Calculated properties

Task: estimate the r2SCAN result for cubic platinum dialuminide (Fm-3m) (C1 (fluorite) structure, equal triaxial tension) (remark: past the first instability in r2SCAN).
Answer: lowest acoustic tensor eigenvalue ρv² at 12% average linear strain 19.0 GPa

Q: What does r2SCAN give for cubic boron monoarsenide (F-43m) (constant hydrostatic P = −2 GPa, tension ∥ [100], other σ_ij relaxed, σ and ε referenced to the state under P alone)?
A: The stiffness of the softest long-wavelength acoustic mode at a tensile strain of 27.5% is 3.4 GPa.

Task: estimate the r2SCAN result for NbSi2 (P6222) (C40 structure, in shear on (0001) along [01-10], other stresses relaxed).
Answer: minimum acoustic wave modulus ρv_min² (19.7% shear strain) 33.1 GPa

Q: What does r2SCAN give for tetragonal tantalum trialuminide (I4/mmm) (TiAl3-type (D022) structure, pulled in tension along [001] under a constant hydrostatic pressure of 8 GPa, other stresses allowed to relax, with stress and strain zeroed at the pressurized state)?
A: The stiffness of the softest long-wavelength acoustic mode at a tensile strain of 15% is 37.1 GPa.

Task: estimate the r2SCAN result for IrO2 (P42/mnm) (rutile-type structure, in tension along [001], other stresses relaxed) (remark: run without spin, though a magnetic state lies lower at the highest stress).
Answer: stiffness of the softest long-wavelength acoustic mode at a tensile strain of 10% 24.5 GPa and stiffness of the softest long-wavelength acoustic mode at a tensile strain of 12.5% 23.5 GPa

Task: estimate the r2SCAN result for cubic ruthenium monosilicide (Pm-3m) ([211] tensile deformation with full transverse and shear relaxation).
Answer: stiffness of the softest long-wavelength acoustic mode at a tensile strain of 5% 72.4 GPa

Task: estimate the r2SCAN result for cubic scandium trialuminide (Pm-3m) (L12 structure, shear along [11-2] on (111) at a constant pressure of 8 GPa, other stresses relaxed, stress and strain taken relative to the hydrostatic state).
Answer: minimum acoustic wave modulus ρv_min² (17.5% shear strain) 9.0 GPa

Q: What does r2SCAN give for cubic aluminium antimonide (F-43m) ((111)[-1-12] shear loading, all other σ_ij = 0)?
A: The minimum acoustic wave modulus ρv_min² (28% shear strain) is 1.4 GPa.

Task: estimate the r2SCAN result for cubic hafnium(IV) carbide (Fm-3m) ([110] tensile deformation with full transverse and shear relaxation) (remark: past the first instability in r2SCAN).
Answer: stiffness of the softest long-wavelength acoustic mode at a tensile strain of 17.5% 15.9 GPa, stiffness of the softest long-wavelength acoustic mode at a tensile strain of 20% -6.0 GPa and stiffness of the softest long-wavelength acoustic mode at a tensile strain of 22.5% -26.2 GPa

Task: estimate the r2SCAN result for cubic ceric oxide (Fm-3m) (fluorite structure, (001)[100] shear, other stress components relaxed).
Answer: minimum acoustic wave modulus ρv_min² (24.5% shear strain) 20.2 GPa

Q: What does r2SCAN give for cubic strontium difluoride (Fm-3m) (fluorite structure, (001)[100] shear, other stress components relaxed)?
A: The minimum acoustic wave modulus ρv_min² (21% shear strain) is 19.3 GPa and the minimum acoustic wave modulus ρv_min² (24.5% shear strain) is 14.2 GPa.

Task: estimate the r2SCAN result for cubic magnesium aluminium oxide (Fd-3m) (spinel lattice, [1-10] shear in the (111) plane, with all other stresses relaxed).
Answer: minimum acoustic wave modulus ρv_min² (24.5% shear strain) 25.1 GPa

Task: estimate the r2SCAN result for cubic cobalt disilicide (Fm-3m) (fluorite structure, (110)[1-10] shear, other stress components relaxed) (remark: past the first instability in r2SCAN).
Answer: minimum acoustic wave modulus ρv_min² (21% shear strain) -2.0 GPa, minimum acoustic wave modulus ρv_min² (31.5% shear strain) -40.3 GPa and minimum acoustic wave modulus ρv_min² (49% shear strain) -8.6 GPa

Task: estimate the r2SCAN result for cubic aluminium nitride (F-43m) ((111)[-1-12] shear loading, all other σ_ij = 0) (remark: past the first instability in r2SCAN).
Answer: minimum acoustic wave modulus ρv_min² (21% shear strain) -8.3 GPa and minimum acoustic wave modulus ρv_min² (31.5% shear strain) -46.3 GPa